DFT-r2SCAN predicts that InSb (F-43m) with Si on 6.25% of the In sites (9.0×10²⁰ cm⁻³) (periodic array of neutral dopants, at the undoped r2SCAN+rVV10 lattice, no spin-orbit coupling) (remark: not checked against measurements) has a Fermi energy referenced to the CBM (RBA, dopant-free host, same electron density) of 1.082 eV and a density of states at E<sub>F</sub> with the host bands unperturbed and E<sub>F</sub> shifted to give the same electron concentration of 4.1e+21 per eV per cm³.

DFT-PBEsol gives an atomic F adsorbate on the (110)-oriented surface of cubic Al1 Ni1 (Pm-3m) (unreconstructed vicinal (5 4 -1) surface, steps along [1-11], terrace width 10.5 Å, one F per 9.9 Å of step length, F at a mid-terrace site coordinated to 2 terrace Al) a Δz above the unrelaxed top layer of the terrace of 1.54 angstrom and a shortest fluorine-aluminum distance of 1.90 angstrom.

DFT-r2SCAN predicts that rhombohedral Ga2 O3 (R-3c) (corundum structure, uniaxial tension along [10-10], all other stress components relaxed) has a dilatation at 12.5% applied strain in tension of 5.7 %.

PBE0-D3(BJ)//ωB97X-D3(BJ) predicts that the reaction of Pt(acac)2 with SiH<sub>2</sub>I<sub>2</sub> in the gas phase to give Pt(acac)I and SiH<sub>2</sub>IOC(CH<sub>3</sub>)(CHC(CH<sub>3</sub>)(O)) (acac: acetylacetonate) (remark: not checked against measurements; a lower saddle may exist) has a ΔH‡ (298 K, singlet path, vs. separated reactants) of 109.9 kJ/mol.

DFT-r2SCAN predicts that an extra F atom in amorphous Ru72B28 (in one cell, at the most stable site, with nearby atoms Ru 2.16, Ru 2.23, Ru 2.31, Ru 2.37, Ru 2.58 Å away) (remark: a most stable site has a host atom moved to another place, and a lower one may have been missed; a learned potential made the glass) has a q<sub>Bader</sub>(F) of -0.71 e, an approximate partial volume of F of 11.5 Å^3 and a largest displacement magnitude among host atoms (on B) of 2.70 angstrom.

HSE06 on r2SCAN geometries predicts that an O atom (bonded to 4 In; 3.94 Å from the defect) at an O vacancy holding one H (charge -1; as H on metal; the missing O was bonded to 4 In; nearest metals In at 2.0 Å, In at 2.4 Å, Zn at 2.6 Å, In at 2.8 Å and In at 2.8 Å) in a-In–Ga–Zn–O with cation ratio In:Ga:Zn = 10:1:1 (remark: such values missed their lab check; a learned potential made the glass; it may ionize in a larger cell; metals trap two of the electrons, and in HSE06 such forms are almost never as stable as charge +1; includes a lasting rearrangement of the glass) has a ¹⁷O QCC (C_Q) of 2.97 MHz.

PBEsol on HSE06 geometries predicts that a zinc–zinc defect pair (ZnAl–ZnAl) in alpha-Al<sub>2</sub>O<sub>3</sub> (charge +1, spin 3/2, about C1 symmetry, nucleus: Zn with 6 O at 1.92 to 2.08 Å, part of the defect, 1.99 Å from the atom with the most spin) (remark: the ground state is unsure; the isotropic part lacks core polarization) has a ⁶⁷Zn Fermi contact parameter a of -15.5 MHz and a Zn-67 anisotropic HFCC A<sub>dip</sub> (A∥ = A<sub>iso</sub> + 2A_dip) of -2.93 MHz.

PBEsol on HSE06 geometries predicts that a nitrogen–carbon defect pair (NO–CO) in ordered Hf<sub>0.5</sub>Zr<sub>0.5</sub>O<sub>2</sub> (Pc) (polar orthorhombic phase, Hf and Zr in alternate (001) planes, charge 0, spin 1/2, on the O site with 2 Hf and 2 Zr at a mean 2.19 Å and the O site with 2 Hf and 2 Zr at a mean 2.19 Å, about C1 symmetry, nucleus: Zr with 6 O at 2.01 to 2.77 Å, 1 N at 2.17 Å and 1 C at 2.20 Å, 2.2 Å from the atom with the most spin) (remark: the isotropic part lacks core polarization) has a ⁹¹Zr anisotropic hyperfine coupling constant b (A∥ = a + 2b) of -0.67 MHz.

DFT-r2SCAN gives a Ga atom (with a share of the trapped electrons; neighbours O at 1.94, 1.95 and 1.95 Å; nearest metal Zn at 2.35 Å; 2.52 Å from the defect) at interstitial H (charge -1; as a hydroxyl; nearest metals Ga at 2.5 Å, Zn at 2.6 Å, Zn at 2.7 Å, Ga at 2.7 Å and Ga at 3.6 Å) in amorphous Ga-Zn oxide (Ga:Zn = 1:1) (remark: a learned potential made the glass; metals trap two of the electrons; includes a lasting rearrangement of the glass) a change in atomic-sphere s occupancy Δn<sub>s</sub> (same atom, with the defect minus without) of 0.14.

CCSD(T)//ωB97X-D3(BJ) predicts that the gas-phase dissociative electron attachment e⁻ + Fe(acac) → Fe⁻ + acac (acac: acetylacetonato) (remark: not checked against measurements; a ground state's spin is unsure) has a thermochemical threshold at 0 K of 3.64 eV.

RPBE//rev-vdW-DF2 gives the reaction BH3* → BH2* + H* on Rh(211) precovered with 10.3 B per nm² (1.07 nm² cell) (remark: not checked against measurements) an energy change of the surface reaction, each species adsorbed on its own of -0.43 eV.

r2SCAN+rVV10 gives the reaction AlMe3 → AlMe2* + Me* (dissociative adsorption) on adsorbate-free Ti(0001) (A = 1.19 nm² per surface cell) (remark: r2SCAN+rVV10's magnetism here may be an artefact) a zero-point correction to E<sub>a</sub> from the adsorbed state of 0.01 eV, a zero-point energy correction to the transition-state energy relative to the separated reactants of -0.13 eV and a zero-point energy correction to the adsorption energy before reaction of -0.14 eV.

r2SCAN ΔSCF on r2SCAN+rVV10 geometries gives a C atom (in C5MoO5; bonded to O and Mo, and to N of the surface; C-O 1.35 Å, C-Mo 2.46 Å, C-surface N 1.33 Å) of reacted Mo(CO)6 (split into C5MoO5 (on N and Si) and CO (on N and Si)) on bare (0001)-oriented β-Si<sub>3</sub>N<sub>4</sub> surface (coverage = 0.67/nm2) (remark: not checked against measurements; the surface is metastable, as it has a lower form; other products may be lower; less sure, as electrons probably drifted into a level that the hole pulls down) a core-level C 1s binding-energy shift relative to C bonded to O and Mo in gaseous hexacarbonylmolybdenum of -1.02 eV and a final-state (screening) part of the C 1s shift (relative to C bonded to O and Mo in gaseous hexacarbonylmolybdenum) of -1.78 eV.

HSE06 ΔSCF on r2SCAN+rVV10 geometries predicts that an O atom (in C4H10AlO3; bonded to 2 O) of the adsorbed product of the step O-AlEt2* + O3 → O-AlEt(CH2CH2-OOOH)* (earlier: AlEt3 monomer binds at O-H and loses Et as C2H6) on α-cristobalite SiO<sub>2</sub>(101) with 4.9 Q³ silanols/nm² (coverage = 0.61/nm2) (remark: not checked against measurements; the product may have lower forms; less sure, as electrons probably drifted into a level that the hole pulls down) has a ΔBE(O 1s) relative to the O atom bonded to 2 O atoms in O<sub>3</sub>(g) of -7.30 eV.

harmonic transition-state theory on RPBE//rev-vdW-DF2 predicts that the reaction SiH3Cl* → SiH2Cl* + H* on Si-terminated MnP-type RhSi(011) (axes b < a < c) precovered with 4.4 CH2CHCH2 per nm² (in-plane cell area 1.58 nm²) (remark: an adsorbed state may be short-lived; the layer rearranges into a higher form than its reference, and a lower one may exist; DFT didn't follow the whole path; the reactant is unbound in this method, so this means little) has a log10 of the forward rate coefficient in s⁻¹ at 200 °C of -3.0, a log10 of the forward rate coefficient in s⁻¹ at 300 °C of -0.5 and a log10 of the forward rate coefficient in s⁻¹ at 400 °C of 1.2.

PW6B95-D3(BJ)//ωB97X-D3(BJ) predicts that the gas-phase reaction Hf(CH3O)(MeCp)2(CH3) + Si(O)(OSiH3)2 → Hf(OSi(OSiH3)2(cyclo[C(CH3)CHCHCHCH]))(CH3O)(MeCp)(CH3) (second reactant: a molecular model of a silanone, which is an Si=O; surface modeled: silica) (remark: not checked against measurements) has a ΔH‡ (298 K, singlet path, vs. separated reactants) of 5.9 kJ/mol.

DFT-r2SCAN predicts that a chlorine–arsenic defect pair (ClC–AsSi) in 4H-SiC (most stable geometry for each charge state) (remark: not checked against measurements) has a relaxation volume in charge state +1 with the Fermi level at the valence band maximum of 16.3 Å^3, a relaxation volume ΔV<sub>rel</sub> of the +1 charge state, Fermi energy at the conduction band edge of 16.6 Å^3, a ∂E^f/∂ε<sub>biax</sub>, (001) plane, tensile ε > 0, q = +1, E<sub>F</sub> = VBM of -430 meV/%, a strain derivative of the defect formation energy for uniaxial stress along [100] (tensile strain positive), charge state +1, E<sub>F</sub> at the VBM, minimum over defect orientations of -180 meV/% and a strain coefficient of the formation energy (tension positive) for uniaxial loading along [100] with free lateral relaxation, most positive over orientations, charge +1, Fermi level at E<sub>V</sub> of -156 meV/%.

DFT-HSE06 gives a nitrogen monovacancy (VN) in c-BN (total magnetic moment 0 μB for q = +3 and 1 μB for q = +2) (remark: such energies were too low in their lab check) a vertical emission energy for radiative capture of an electron by the defect in charge state +3 of 4.40 eV and a vertical absorption energy for exciting a valence band electron to the defect at charge +3 of 1.39 eV.

ωB97X-D3(BJ) predicts that the reactant complex of the gas-phase abstraction Hf(N(CH3)2)3Cp + CH3 → Hf(CH3NCH2)(N(CH3)2)2Cp + CH4 (spin doublet) has a d(C–H) for the bond broken by the reaction of 1.11 angstrom, a MBO(C–H) for the bond broken during the reaction of 0.95, a C-H bond distance (bond that forms during the reaction) of 3.07 angstrom and a Mayer bond order (MBO) of the C–H bond created during the reaction of 0.00.

DFT-HSE06 gives gallium-site lithium (LiGa) in alpha-GaN (neutral defect with 2 unpaired electrons) (remark: from a small supercell, whose images affect the defect strongly; rough, as its distortion may be an artifact of one k-point) a distance between Li and its 4th closest N neighbour of 2.29 angstrom and a spring constant along the line from lithium to the 4th closest nitrogen atom of 0.0 eV/Å².

HSE06-D3(BJ)//r2SCAN+rVV10 predicts that the reaction Sr* + 2 F* + 2 NH3(g) → Sr vacancy + SrF2(NH3)2(g) at a top Sr atom (originally bonded to 7 F) on SrF<sub>2</sub> (111) (surface area of 1.29 nm² per cell) (remark: not checked against measurements) has a net reaction energy per atom removed of 5.01 eV.

r2SCAN on HSE06 geometries predicts that a zinc–gallium defect pair (ZnIn–GaIn) in c-In<sub>2</sub>O<sub>3</sub> (charge 0, spin 1/2, on the In site with 6 O at a mean 2.18 Å and the In site with 6 O at a mean 2.19 Å, about C1 symmetry, nucleus: O with 4 In at 2.13 to 2.27 Å, 2.71 Å from the atom with the most spin) (remark: a lower, rearranged state exists; in a test radical the isotropic part was over 25% off the all-electron value) has an isotropic ¹⁷O HFCC of -11.9 MHz and an axial component of the ¹⁷O hyperfine tensor, (A∥ − A<sub>iso</sub>)/2 of -14.1 MHz.

RPBE//rev-vdW-DF2 predicts that MoF<sub>6</sub>* → MoF<sub>5</sub>* + F* on I-precovered, Si-terminated tetragonal MoSi<sub>2</sub>(112) (4.8 I/nm²) (in-plane cell area 1.24 nm²) (remark: the surface itself rearranges; the layer rearranges into a higher form than its reference, and a lower one may exist; the clean surface's value is doubtful) has a ΔE<sub>a</sub>,app (covered − clean), with gas-phase reference states of 2.17 eV.

PBEsol (partly with r2SCAN force constants) + T-matrix and Boltzmann transport predicts that Fe on Si's site in zinc-blende GeSi (F-43m) (ordered model, charge -2, 4 unpaired electrons, no free-carrier scattering, 1e20 defects/cm³) (remark: the same calculation in r2SCAN missed its lab check on dopants that give free carriers; leaves out scattering by the defect's spin or reorientation; the real, disordered material conducts heat much less well; sensitive to a small gap between the defect's levels) has a κ<sub>L</sub> (300 K, defect mass perturbation only) of 93.6 W m⁻¹ K⁻¹ and a phonon thermal conductivity at 300 K with defect-induced force-constant changes but no mass difference of 42.1 W m⁻¹ K⁻¹.